Q: What does HISS give for a Si dangling bond (backed by one Ge, one O and one Si) with added O near the interface of HfO2/SiO2 on Si0.75Ge0.25(001) strained to Si (0.6 Å into the Si0.75Ge0.25 from interface 1, the upper (001) face of Si0.75Ge0.25 against SiO2) (remark: one site in one model; the site was built around H, so may be tight; a lower structure may be missing; the passivant also bonds to other atoms; not checked against measurements)?
A: The binding energy (positive if bound) relative to a free O atom (charge -1 before and after) is 6.86 eV, the binding energy (positive if bound) relative to a free O atom (Fermi level at mid-gap of Si0.75Ge0.25) is 6.00 eV and the binding energy (positive if bound) relative to a free O atom (Fermi level at the CBM of Si0.75Ge0.25) is 6.59 eV.